Relaxed structures from a DFT study of interstitial O near the interface of Al2O3 on cation-terminated In0.5Ga0.5As(001)

They can include metastable forms and reference structures, such as a clean host or a free molecule. Learned potentials proposed many of the starting structures, and made any amorphous part.

A periodic cell (Al58As48Ga28H2In28O99, charge -1, net moment 1 μB), relaxed in HSE06:
263
Lattice="11.849 0 0 0 11.7451 0 0.4268 0.5867 31.418" pbc="T T T"
In 6.505 5.656 0.022
In 0.504 0.101 0.087
Ga 9.08 3.136 0.055
O 7.869 10.596 0.123
Ga 2.69 3.314 0.227
In 11.412 6.646 0.27
In 6.122 0.051 0.452
Ga 2.931 9.162 0.85
Ga 8.966 9.277 0.841
As 4.39 4.752 1.51
As 7.628 1.819 1.612
As 10.264 4.72 1.609
As 7.529 7.476 1.743
As 1.715 1.675 1.818
As 1.539 7.491 1.839
As 10.56 10.772 1.867
As 4.437 10.618 2.021
In 0.082 3.259 3.071
In 5.975 3.317 3.078
Ga 9.002 0.37 3.17
Ga 8.883 6.047 3.224
Ga 3.107 6.088 3.193
In 6.02 8.965 3.308
Ga 3.012 0.345 3.416
In 0.106 9.161 3.355
As 10.308 1.871 4.574
As 1.712 4.626 4.639
As 10.321 7.552 4.625
As 7.669 10.536 4.626
As 4.507 1.808 4.673
As 7.598 4.59 4.696
As 4.359 7.583 4.743
As 1.687 10.589 4.853
In 6.022 0.222 6.105
In 0.133 6.159 6.1
Ga 8.977 9.003 6.118
Ga 3.114 3.21 6.159
In 6.041 6.097 6.18
In 11.776 0.447 6.311
Ga 3.048 9.093 6.283
Ga 9.339 2.864 6.629
As 1.804 1.747 7.627
As 4.415 4.696 7.649
As 7.575 7.626 7.632
As 10.356 10.395 7.577
As 7.447 1.719 7.673
O 10.477 1.7 7.665
As 10.392 4.821 7.675
As 1.686 7.584 7.666
As 4.481 10.531 7.67
Ga 9.314 0.559 8.803
In 11.847 3.086 9.024
Ga 3.112 0.283 9.105
Ga 3.044 6.121 9.138
Ga 8.984 6.214 9.115
In 11.919 9.031 9.132
In 5.963 3.233 9.166
In 6.082 9.125 9.202
As 1.643 4.637 10.527
As 1.667 10.563 10.544
As 7.768 10.621 10.503
As 4.433 1.722 10.637
As 7.633 4.702 10.572
As 4.44 7.588 10.575
As 10.345 7.595 10.648
As 10.371 1.748 10.725
In 6.133 0.24 11.995
Ga 3.023 3.237 12.004
Ga 3.015 9.05 11.973
Ga 8.917 9.082 12.031
In 11.958 0.234 12.127
Ga 8.985 3.247 12.081
In 11.973 6.105 12.07
In 6.053 6.154 12.084
As 4.418 10.519 13.355
As 1.671 1.819 13.516
As 7.613 1.805 13.522
As 4.422 4.66 13.495
As 1.667 7.643 13.549
As 10.314 10.476 13.53
As 10.375 4.666 13.581
As 7.656 7.59 13.599
Ga 3.097 12.016 14.76
Ga 9.001 0.301 14.905
Ga 3.063 6.13 14.931
In 5.986 9.141 14.892
In 5.964 3.197 15.012
In 11.936 3.218 15.109
Ga 9.023 6.08 15.082
In 11.815 8.989 15.065
As 1.611 10.705 16.217
As 7.461 10.761 16.315
As 4.509 1.481 16.353
As 4.505 7.572 16.386
As 10.372 1.603 16.511
As 7.639 4.548 16.533
As 1.774 4.714 16.49
As 10.395 7.445 16.696
Ga 2.904 9.059 17.415
Ga 8.764 9.111 17.503
Ga 3.074 2.921 17.638
In 6.419 6.452 17.794
In 0.427 0.506 18.006
Ga 8.869 2.84 18.01
O 1.54 8.002 18.169
In 6.1 0.4 18.268
In 0.498 6.195 18.29
O 7.387 8.161 18.398
O 1.627 2.133 18.595
O 7.85 1.507 18.934
O 4.343 3.342 18.958
H 9.632 3.723 19.04
O 2.836 10.024 19.098
O 8.767 10.161 19.128
O 3.388 6.026 19.525
O 4.368 0.708 19.609
Al 1.378 8.99 19.596
O 5.746 10.254 19.682
O 0.736 4.638 19.766
Al 4.596 4.847 19.797
O 6.083 5.84 19.791
Al 7.236 9.302 19.755
O 11.535 9.354 19.851
O 11.666 11.778 19.934
Al 1.174 2.974 20.074
Al 10.214 10.646 20.124
Al 4.067 10.797 20.144
O 11.819 6.976 20.476
Al 4.403 2.258 20.576
Al 8.04 1.489 20.748
O 11.496 2.511 20.83
O 6.302 2.222 20.907
Al 3.122 6.821 21.002
O 2.299 8.332 20.955
O 9.602 0.5 21.111
O 2.624 2.946 21.092
Al 0.483 5.528 21.247
O 7.223 8.217 21.195
Al 11.041 8.353 21.34
O 4.78 4.035 21.383
Al 6.225 6.721 21.354
O 9.624 9.548 21.411
O 8.598 3.107 21.504
Al 11.456 0.845 21.609
O 3.221 10.637 21.8
Al 10.326 3.292 21.946
Al 6.739 3.701 21.911
O 7.379 11.948 21.923
O 2.147 5.672 21.996
O 4.58 6.937 21.984
O 4.337 1.215 22.175
O 10.985 4.92 22.233
O 1.276 0.937 22.382
Al 3.097 4.094 22.434
O 6.959 5.45 22.356
O 9.926 7.401 22.468
Al 8.526 8.561 22.487
O 0.374 9.056 22.526
Al 2.189 9.265 22.467
Al 6.019 1.108 22.604
Al 9.019 11.501 22.794
Al 2.902 12.127 22.811
O 10.903 11.447 23.006
O 11.037 2.345 23.265
O 6.559 2.706 23.358
Al 10.305 6.041 23.488
O 1.635 3.756 23.606
O 2.915 8.112 23.626
O 4.183 4.767 23.696
O 8.581 9.972 23.654
Al 1.057 2.073 23.781
Al 3.836 6.571 23.798
O 7.635 7.7 23.828
Al 11.839 10.233 23.807
O 8.884 1.161 23.949
Al 7.299 6.002 24.042
O 1.82 10.336 24.063
O 8.975 5.193 24.245
O 6.21 0.471 24.372
O 2.823 1.292 24.355
O 11.777 6.369 24.438
Al 7.379 1.777 24.583
Al 1.209 5.118 24.718
O 5.308 6.829 24.725
Al 10.336 1.702 24.914
Al 2.425 8.983 25.085
Al 8.203 8.954 25.083
O 12.116 1.469 25.231
Al 5.061 4.665 25.238
O 6.819 4.801 25.242
O 2.651 5.956 25.24
O 11.052 9.57 25.228
O 6.381 9.563 25.386
O 9.503 7.583 25.547
Al 8.556 4.159 25.717
Al 11.425 7.781 25.699
O 10.262 3.38 25.8
Al 3.722 1.477 25.877
Al 5.422 8.177 25.884
Al 6.117 11.245 25.856
O 7.869 2.531 26.035
O 4.643 3.045 25.96
O 1.269 8.323 26.204
O 3.75 8.767 26.203
O 9.777 0.521 26.289
O 1.058 4.32 26.301
O 4.613 11.83 26.534
O 8.618 9.721 26.671
Al 10.312 10.524 26.683
Al 0.771 1.061 26.83
O 4.542 5.377 26.889
Al 2.637 5.12 27.007
O 11.157 6.58 27.049
Al 9.394 6.673 27.049
O 12.128 11.189 27.049
O 2.423 1.497 27.114
Al 11.451 3.677 27.095
O 6.588 7.489 27.071
O 8.718 5.078 27.25
O 6.983 12.07 27.208
Al 8.484 1.319 27.38
Al 2.626 8.105 27.583
Al 4.863 3.684 27.728
O 11.581 2.075 27.867
O 1.939 6.467 27.971
Al 7.648 8.866 28.014
Al 5.608 6.355 28.116
O 3.116 3.824 28.194
O 10.847 9.472 28.189
Al 5.442 12.132 28.347
Al 12.13 6.221 28.445
O 4.184 7.574 28.394
O 6.071 9.719 28.419
O 4.928 2.113 28.46
O 8.711 2.71 28.515
O 6.251 4.648 28.471
O 8.879 7.496 28.453
Al 0.403 10.41 28.593
Al 7.988 4.262 28.717
O 11.777 4.508 28.683
O 1.996 9.536 28.67
Al 3.102 1.965 28.751
O 9.273 12.11 28.848
O 3.739 11.913 29.131
Al 10.667 1.362 29.246
Al 10.007 8.503 29.438
Al 5.213 8.579 29.411
O 8.464 9.549 29.477
O 6.195 7.131 29.736
O 11.467 7.218 29.666
O 11.817 11.747 29.718
Al 3.055 10.486 29.752
Al 8.096 11.198 29.782
O 6.53 12.04 29.825
O 1.731 2.126 29.899
Al 0.659 3.535 30.016
O 8.308 4.783 30.428
O 10.905 2.675 30.538
O 4.2 9.386 30.569
H 4.148 3.244 30.664
O 1.517 4.638 31.056
O 10.442 8.818 31.16
O 2.173 10.782 31.237

A periodic cell (Al116As96Ga56H4In56O197), relaxed in HSE06:
525
Lattice="11.849 11.7451 0 -11.849 11.7451 0 0.4268 0.5867 31.418" pbc="T T T"
In -5.335 5.627 0.021
In -5.335 17.389 0.019
Ga -2.761 3.136 0.088
O -3.996 10.574 0.122
O 7.87 10.592 0.114
In -11.377 11.851 0.054
In 0.496 11.852 0.071
Ga -2.764 14.88 0.078
Ga 2.656 3.323 0.224
Ga 2.673 15.059 0.231
In -0.425 6.609 0.267
In -0.425 18.359 0.269
In -5.715 11.796 0.454
In 6.144 11.805 0.451
Ga -8.932 9.172 0.837
Ga 2.927 9.173 0.844
Ga -2.887 9.266 0.831
Ga 8.969 9.277 0.825
As 4.382 4.764 1.505
As 4.399 16.488 1.522
As -1.598 4.723 1.654
As -4.317 7.453 1.746
As 7.532 7.476 1.736
As 7.655 13.547 1.661
As -4.205 13.551 1.651
As -1.588 16.462 1.651
As 1.659 1.675 1.8
As 1.545 7.481 1.82
As 1.7 13.416 1.822
As 1.553 19.216 1.823
As -1.306 10.776 1.866
As 10.552 10.766 1.879
As -7.424 10.632 2.009
As 4.436 10.641 2.005
In -5.928 15.025 3.047
In 0.036 3.224 3.103
In 0.062 14.968 3.102
In 5.94 15.011 3.076
Ga 3.102 6.098 3.188
Ga -2.823 12.114 3.22
Ga 9.031 12.101 3.229
Ga -2.951 17.845 3.227
Ga 3.116 17.832 3.193
Ga -2.957 6.08 3.255
In -5.844 8.957 3.268
In 6.009 8.975 3.272
In 0.082 9.126 3.304
In 0.091 20.856 3.315
Ga -8.877 12.098 3.366
Ga 3.018 12.1 3.402
As 1.666 4.649 4.613
As -4.205 10.527 4.614
As 7.646 10.53 4.632
As 1.701 16.373 4.629
As -1.526 1.84 4.711
As -4.314 4.621 4.696
As -7.494 7.598 4.735
As -1.547 7.593 4.676
As 4.335 7.622 4.718
As 4.481 13.55 4.721
As -7.439 13.579 4.661
As -1.521 13.595 4.701
As -4.337 16.41 4.651
As -1.532 19.316 4.684
As -10.153 10.539 4.795
As 1.68 10.556 4.79
In -5.89 11.971 6.011
Ga 3.007 3.24 6.148
In 0.094 6.141 6.111
In 5.977 6.165 6.146
Ga 8.974 9.071 6.145
In 6.052 11.991 6.131
Ga -2.887 15.051 6.126
In 0.123 17.867 6.12
In 0.052 0.309 6.153
Ga -2.91 3.224 6.196
In -5.856 6.133 6.165
Ga -8.793 9.084 6.247
Ga -2.891 9.073 6.154
Ga 3.028 9.099 6.235
In 0.051 12.075 6.165
Ga 3.057 14.966 6.168
As -4.585 13.78 7.377
As 1.677 1.75 7.625
As -1.503 4.69 7.62
As 4.275 4.804 7.593
As -4.25 7.608 7.626
As 1.614 7.64 7.643
As 7.592 7.616 7.619
As -7.385 10.564 7.648
As -1.533 10.564 7.615
As 4.441 10.562 7.641
As 10.328 10.551 7.616
As 1.694 13.491 7.634
As 7.605 13.463 7.65
As -1.487 16.429 7.63
As 4.407 16.425 7.649
As 1.672 19.338 7.65
O -4.029 12.951 8.825
In 0.078 3.211 9.101
Ga -2.858 6.153 9.095
Ga 2.971 6.207 9.113
In -5.81 9.077 9.129
In 0.034 9.103 9.108
In 6.006 9.074 9.114
Ga -8.789 12.033 9.087
Ga 3.055 12.018 9.106
Ga 8.979 12.001 9.113
In 0.09 14.934 9.114
In 6.01 14.951 9.103
In -6.01 15.135 9.078
Ga -2.869 17.898 9.08
Ga 3.05 17.882 9.116
In 0.065 20.824 9.088
Ga -2.724 11.814 9.369
As -10.179 10.553 10.538
As -4.224 16.407 10.53
As -4.228 4.688 10.558
As 1.666 4.69 10.572
As -1.49 7.576 10.602
As 4.428 7.576 10.579
As 1.672 10.541 10.561
As 7.615 10.528 10.579
As -7.415 13.497 10.55
As 4.416 13.491 10.575
As 10.353 13.47 10.58
As 1.666 16.439 10.574
As -1.503 19.339 10.574
As 4.433 19.33 10.577
As -4.196 10.384 10.715
As -1.391 13.436 10.669
Ga -2.853 3.229 12.023
Ga 3.048 3.216 12.001
Ga 3.021 9.038 11.989
Ga 8.969 9.039 12.039
In -5.757 12.047 11.987
In 6.053 12.046 12.026
Ga -2.844 14.938 12.007
Ga 3.04 14.974 12.015
Ga 3.017 20.798 11.979
In -5.795 6.144 12.076
In 0.108 6.131 12.098
In 6.069 6.128 12.057
Ga -2.861 8.937 12.148
In 11.948 12 12.063
In 0.095 17.896 12.082
In 0.166 11.976 12.155
As -7.432 10.532 13.345
As 4.411 10.512 13.371
As 1.664 1.809 13.486
As 4.434 4.655 13.482
As -1.502 10.466 13.534
As 10.327 10.495 13.496
As -4.208 13.539 13.493
As 7.632 13.549 13.493
As 1.702 13.565 13.539
As -1.486 16.391 13.534
As 4.427 16.408 13.495
As -1.481 4.642 13.558
As 1.68 7.636 13.564
As -4.191 19.32 13.575
As 1.672 19.393 13.55
As -4.201 7.521 13.654
Ga -8.761 12.014 14.764
Ga 3.112 12.013 14.799
Ga 3.074 6.113 14.944
In 6.001 9.133 14.888
In -5.86 9.15 14.885
Ga -2.843 12.025 14.906
Ga 8.996 12.035 14.901
Ga 3.061 17.872 14.945
In -5.862 14.939 14.995
In 5.986 14.945 15.002
In 0.098 3.217 15.094
Ga -2.815 6.027 15.121
In -0.012 8.985 15.089
In 0.087 14.978 15.095
Ga -2.815 17.808 15.071
In -0.03 20.75 15.056
As -10.246 10.711 16.223
As 1.617 10.704 16.238
As -4.39 10.76 16.315
As 7.456 10.762 16.311
As -7.321 13.225 16.336
As 4.518 7.566 16.383
As 4.544 13.233 16.358
As 4.508 19.325 16.38
As 1.776 4.701 16.492
As -1.467 13.348 16.491
As 10.379 13.346 16.491
As -4.198 16.286 16.526
As 1.768 16.455 16.495
As 7.639 16.27 16.56
As -1.441 7.432 16.7
As -1.446 19.192 16.674
Ga 2.919 9.052 17.425
Ga 2.903 20.805 17.417
Ga -3.081 9.104 17.503
Ga 8.768 9.112 17.498
Ga -8.761 14.655 17.639
Ga 3.085 14.662 17.642
In -5.435 6.452 17.8
In -5.419 18.191 17.799
In -11.427 12.255 18.017
In 0.427 12.255 18.017
Ga -2.97 14.569 18.009
Ga 8.881 14.562 18.02
O 1.549 8.001 18.168
O 1.539 19.751 18.167
In 0.511 6.192 18.306
In -5.747 12.142 18.285
In 6.108 12.14 18.295
In 0.501 17.944 18.305
O -4.46 8.16 18.395
O 7.395 8.16 18.394
O 1.636 2.129 18.592
O 1.635 13.878 18.593
O -3.988 13.241 18.931
O 7.865 13.234 18.941
H -2.189 3.701 19.035
O -7.496 15.082 18.953
O 4.349 15.085 18.958
H -2.205 15.46 19.029
O -9.005 10.021 19.095
O 2.853 10.014 19.101
O -3.073 10.156 19.122
O 8.777 10.159 19.121
O 3.395 6.023 19.521
O 3.395 17.771 19.523
Al 1.386 8.986 19.599
O -7.48 12.451 19.602
O 4.369 12.451 19.609
Al 1.384 20.735 19.6
O -6.091 10.261 19.675
O 5.764 10.263 19.676
O 0.75 4.632 19.766
Al 4.602 4.841 19.797
Al -4.604 9.299 19.759
Al 7.25 9.298 19.759
O 0.746 16.379 19.765
Al 4.6 16.588 19.802
O -5.759 17.58 19.788
O 6.087 17.583 19.791
O -0.306 9.35 19.852
O -0.179 11.776 19.936
O 11.667 11.778 19.937
O -0.308 21.097 19.854
Al 1.185 2.966 20.076
Al -1.629 10.641 20.129
Al 10.219 10.643 20.13
Al -7.777 10.795 20.147
Al 1.183 14.714 20.078
Al 4.075 10.794 20.152
O -0.025 6.967 20.472
O -0.03 18.712 20.468
Al -7.438 13.998 20.58
Al 4.408 13.999 20.584
O -0.347 2.507 20.823
Al -3.802 13.226 20.752
Al 8.047 13.226 20.759
O -0.347 14.252 20.827
O -5.539 13.958 20.902
O 6.309 13.959 20.906
Al 3.131 6.816 21.002
O 2.304 8.324 20.957
Al 3.13 18.562 21.005
O 2.302 20.071 20.956
O 2.635 2.938 21.093
O -2.242 12.238 21.114
O 9.606 12.238 21.12
O 2.632 14.687 21.095
Al 0.493 5.521 21.249
O -4.622 8.213 21.194
O 7.228 8.21 21.193
Al 0.49 17.268 21.248
Al -0.803 8.346 21.34
Al -0.804 20.092 21.341
Al -5.617 6.717 21.359
Al 6.233 6.713 21.356
O -2.222 9.538 21.408
O -7.059 15.772 21.381
O 4.788 15.774 21.385
O -2.225 21.282 21.407
O -3.243 14.845 21.5
O 8.605 14.847 21.502
Al -0.39 12.59 21.62
Al 11.457 12.593 21.626
O -8.622 10.629 21.799
O 3.229 10.629 21.802
Al -1.516 3.288 21.942
O -4.464 11.939 21.925
O 7.382 11.94 21.929
Al -1.516 15.033 21.946
Al -5.1 15.436 21.91
Al 6.746 15.439 21.913
O 2.156 5.666 21.995
O 4.588 6.931 21.984
O 2.153 17.412 21.996
O 4.587 18.678 21.987
O -0.854 4.913 22.233
O -7.503 12.946 22.172
O 4.343 12.95 22.177
O -0.855 16.659 22.233
Al 3.104 4.088 22.437
O -10.566 12.674 22.383
O 1.282 12.676 22.384
Al 3.102 15.834 22.441
O -4.879 17.186 22.352
O 6.968 17.189 22.354
O -1.918 7.394 22.467
Al -3.318 8.554 22.49
O 0.378 9.049 22.527
Al 2.194 9.258 22.47
O -1.916 19.139 22.47
Al -3.318 20.298 22.491
O 0.377 20.794 22.528
Al 2.193 21.003 22.471
Al -5.823 12.842 22.611
Al 6.023 12.845 22.613
Al -2.827 11.495 22.801
Al 9.019 11.496 22.805
Al -8.94 12.118 22.813
Al 2.907 12.119 22.816
O -0.943 11.439 23.011
O 10.903 11.439 23.017
O -0.804 2.323 23.25
O -0.805 14.075 23.259
O -5.282 14.442 23.356
O 6.565 14.446 23.36
Al -1.533 6.035 23.487
Al -1.532 17.779 23.49
O 1.64 3.75 23.606
O 2.921 8.106 23.628
O 1.641 15.496 23.611
O 2.919 19.85 23.63
O 4.19 4.763 23.694
O -3.263 9.964 23.658
O 8.585 9.963 23.659
O 4.19 16.51 23.697
Al 1.072 2.064 23.784
Al 3.84 6.566 23.796
O -4.215 7.693 23.829
Al -0.006 10.226 23.809
Al 1.067 13.811 23.786
Al 3.841 18.313 23.802
O -4.213 19.435 23.829
Al -0.006 21.97 23.812
Al -4.53 5.991 24.038
O -2.963 12.903 23.954
O 8.88 12.909 23.954
Al -4.527 17.732 24.036
O 1.826 10.332 24.063
O 1.825 22.077 24.063
O -2.862 5.184 24.24
O -2.86 16.925 24.242
O -0.064 6.364 24.438
O -5.635 12.21 24.379
O 6.21 12.213 24.38
O -9.018 13.036 24.354
O 2.828 13.035 24.358
O -0.062 18.107 24.441
Al -4.468 13.519 24.591
Al 7.376 13.522 24.597
Al 1.217 5.113 24.72
O 5.304 6.814 24.738
Al 1.219 16.857 24.728
O 5.305 18.561 24.744
Al -1.507 13.438 24.913
Al 10.345 13.434 24.904
Al -3.643 8.946 25.089
Al 8.206 8.945 25.089
Al 2.432 8.979 25.088
Al 2.432 20.725 25.089
O 0.274 1.465 25.231
O 2.66 5.946 25.245
O -0.793 9.564 25.233
O 0.271 13.209 25.235
Al -6.781 16.428 25.242
Al 5.069 16.423 25.243
O -5.019 16.542 25.242
O 6.831 16.542 25.243
O -0.792 21.306 25.234
O 2.663 17.689 25.252
O -5.465 9.555 25.4
O 6.383 9.555 25.393
O -2.345 7.572 25.548
O -2.343 19.316 25.547
Al -3.283 4.15 25.713
Al -0.417 7.776 25.699
Al -3.285 15.894 25.718
Al -0.416 19.519 25.7
O -1.583 3.368 25.783
O -1.582 15.114 25.797
Al -6.424 8.168 25.898
Al 5.424 8.167 25.889
Al -5.734 11.239 25.863
Al 6.111 11.236 25.858
Al -8.125 13.23 25.879
Al 3.724 13.226 25.88
O -3.98 14.27 26.049
O -7.204 14.799 25.964
O 4.648 14.793 25.964
O 7.867 14.271 26.057
O 1.275 8.319 26.205
O 3.756 8.767 26.208
O 1.276 20.062 26.206
O 3.756 20.516 26.21
O 1.059 4.319 26.304
O -2.068 12.257 26.292
O 9.782 12.253 26.279
O 1.063 16.061 26.311
O -7.234 11.837 26.542
O 4.611 11.829 26.54
O -3.224 9.709 26.681
O 8.623 9.707 26.681
Al -1.532 10.515 26.69
Al 10.317 10.514 26.69
Al 0.767 1.062 26.837
Al 0.77 12.805 26.838
O 4.552 5.381 26.904
O 4.557 17.118 26.908
Al 2.643 5.12 27.009
O -0.685 6.581 27.05
Al 2.646 16.863 27.016
Al -0.401 3.677 27.085
Al -2.448 6.663 27.051
O -5.251 7.48 27.084
O 6.592 7.487 27.083
O 0.278 11.187 27.058
O -9.427 13.247 27.116
O 2.423 13.246 27.119
Al -0.397 15.418 27.095
O -0.684 18.322 27.051
Al -2.447 18.408 27.05
O 0.275 22.934 27.056
O -4.868 12.064 27.218
O 6.978 12.064 27.208
O -3.103 5.055 27.254
O -3.114 16.808 27.253
Al -3.361 13.049 27.38
Al 8.49 13.036 27.366
Al 2.629 8.106 27.587
Al 2.627 19.852 27.588
Al -6.979 15.433 27.73
Al 4.876 15.425 27.729
O -0.271 2.082 27.868
O -0.267 13.821 27.876
O 1.946 6.466 27.975
Al -4.188 8.85 28.023
Al 7.658 8.849 28.023
O 1.946 18.21 27.98
Al 5.614 6.352 28.126
Al 5.623 18.088 28.125
O 3.121 3.829 28.2
O -0.997 9.465 28.203
O 3.127 15.569 28.205
O -0.999 21.211 28.204
Al 5.438 12.134 28.348
Al 0.288 6.217 28.442
O 4.189 7.58 28.402
O -5.753 9.707 28.448
O 6.093 9.72 28.443
Al -6.411 12.146 28.35
Al 0.287 17.96 28.444
O 4.191 19.32 28.395
O -2.961 7.476 28.462
O -6.919 13.867 28.471
O 4.933 13.858 28.469
O -3.088 14.44 28.527
O 8.811 14.426 28.527
O -5.579 16.386 28.476
O 6.287 16.37 28.468
O -2.961 19.223 28.458
Al 0.398 10.417 28.605
Al 0.389 22.173 28.609
O -0.08 4.507 28.678
O 1.992 9.538 28.675
Al -8.75 13.721 28.749
Al -3.841 15.991 28.719
Al 8.027 15.975 28.716
O -0.073 16.249 28.687
O 1.986 21.289 28.673
O -2.59 12.089 28.849
O 9.251 12.072 28.826
Al 3.104 13.715 28.752
O -8.111 11.922 29.135
O 3.738 11.916 29.136
Al -1.222 13.129 29.24
Al 10.585 13.162 29.221
Al -1.832 8.487 29.447
Al -6.633 8.57 29.422
Al 5.219 8.579 29.421
Al -1.834 20.231 29.447
O -3.373 9.526 29.494
O 8.467 9.519 29.5
O 6.194 7.125 29.749
O -0.379 7.201 29.673
Al -8.797 10.491 29.744
Al 3.053 10.487 29.749
O -0.053 11.763 29.722
O -0.383 18.942 29.675
O -0.079 23.526 29.712
O -5.663 7.109 29.755
Al -3.77 11.173 29.774
Al 8.078 11.169 29.769
O -5.322 12.046 29.832
O 6.529 12.048 29.829
O 1.734 2.143 29.905
O 1.739 13.881 29.913
Al 0.645 3.54 30.01
Al 0.653 15.282 30.018
O -3.533 4.749 30.439
O -3.537 16.509 30.441
O -0.956 2.689 30.556
O -7.654 9.39 30.569
O 4.201 9.392 30.575
O -0.949 14.425 30.557
H -7.712 15.009 30.682
H 4.15 15.002 30.683
O 1.486 4.657 31.058
O 1.5 16.389 31.07
O -1.4 8.794 31.178
O -9.692 10.789 31.227
O 2.165 10.786 31.234
O -1.393 20.546 31.174
